DFT results

Q: What does DFT-LDA give for Ce2Sb (I4/mmm)?
A: The magnetization M is 0.4 μB/atom.

Q: What does HSE06 hybrid DFT give for CsLuTi2O6 (Amm2) (at p = 3 GPa)?
A: The theoretical electronic band gap is 3.8 eV.